Neutral antisite Mg on the Pt sublattice (Mg_Pt) (next to 4 Mo and 8 Pt) in MgMoPt₆ [P4/mmm] (32-atom cell) was studied in DFT-HSE06, where its density of states within about 0.4 eV of the Fermi energy equals 0.407 states/eV per atom.

Within WC, a substitutional Au impurity at the Ag site (Au_Ag) (4-fold site) in CaAg₅F₈ [I-4] (1 in 10) is found to have a density of states within about 0.4 eV of the Fermi energy of 0.255 states/eV per atom.

A neutral missing Ag atom (v_Ag) in Ag₂CuTiS₄ [I-42m] (40-atom cell) was studied in WC (remark: doubtful: the average over energy may be far from the value at the Fermi level itself, and can even change the other way), where its density of states within about 0.4 eV of the Fermi energy equals 0.594 states/eV per atom.

Cu substituting for Pd (next to 8 Pd and 4 Te) in Pd5Au2Te [C2/m] (1 in 20) was studied in DFT-PBEsol, where its density of states within about 0.4 eV of the Fermi energy equals 0.587 states/eV per atom.

Within DFT-r2SCAN, MnFeRh₄Al₂ [P4/mmm] is found to have a density of states within about 0.4 eV of the Fermi energy of 0.188 states/eV per atom, a spin polarisation of the electronic states near the Fermi level of 50.39 % and a maximum atom-resolved spin moment of 3.847 μ_B.

Y substituting for Sc in Sc2ZnAl [P4/mmm] (25% Y) was studied in OFR2, where its density of states within about 0.4 eV of the Fermi energy equals 0.600 states/eV per atom.

TiRu₃O₈ [P2/m] was studied in DFT-r2SCAN, where its density of states within about 0.4 eV of the Fermi energy equals 0.583 states/eV per atom.

Within DFT-r2SCAN, a substitutional Ti impurity at the Zr site (Ti_Zr) in Zr₂Ta₂WC₅ [C2/m] (1 in 6) is found to have a density of states within about 0.4 eV of the Fermi energy of 0.270 states/eV per atom.

A substitutional Hf impurity at the Y site (Hf_Y) in YIrSi [Pnma] (6.25% Hf) was studied in DFT-HSE06, where its density of states within about 0.4 eV of the Fermi energy equals 0.228 states/eV per atom.

Within DFT-r2SCAN, a neutral missing O atom (v_O) (site 1 of 2) in Ni₂GaGeO₆ [R3] (40-atom cell) is found to have a density of states within about 0.4 eV of the Fermi energy of 0.183 states/eV per atom, a spin polarisation of the electronic states near the Fermi level of 80.27 %, a net spin magnetic moment per cell of 12 μ_B and a maximum atom-resolved spin moment of 1.582 μ_B.

Within optB88-vdW, As substituting for Te (next to 3 Ta) in TaW3Se6Te2 [P3m1] (1 in 6) is found to have a density of states within about 0.4 eV of the Fermi energy of 0.267 states/eV per atom.

Within DFT-r2SCAN, a neutral Rh-on-Sc antisite (8-fold site) in Sc3Rh4Cu [R-3m] (32-atom cell) is found to have a density of states within about 0.4 eV of the Fermi energy of 0.618 states/eV per atom.